Computed values

Formula	Space group	System	Method	Remark	Result
Cs2TlInCl4	P2/m, #10	-	PBEsol	without LO-TO splitting	highest zone-center phonon frequency 143 cm-1
RbTlTeSe4	Cm, #8	-	PBEsol	-	hole mass (harmonic mean over directions) 0.545 m_e; shear modulus (Hill average) 10.47 GPa; Young's modulus (Hill average) 27.20 GPa; Poisson's ratio (Hill average) 0.299; longitudinal speed of sound in a polycrystal 2.493 km/s
AgCuGa2O4	P-6m2, #187	-1.2% biaxial strain in the (0001) plane	r2SCAN	without LO-TO splitting	highest zone-center phonon frequency 747 cm-1
Mg2MnHgTe4	P3m1	-	M11	not the ground state	calculated band gap 5.39 eV
Ba2Pb2P2O	I4/mmm, #139	-	PBEsol	-	formation energy -0.85 eV/atom
MgSn4Se5	R-3m, #166	-1% biaxial strain in the (0001) plane	HSE06	-	volume 25.8 Å³/atom
LiCuGa2O4	P-6m2	-	MACE-MPA-0 (machine-learned potential)	-	volume 11.3 Å³/atom
PtIrGe2	Pmc2_1, #26	-	PBEsol	-	volume 15.7 Å³/atom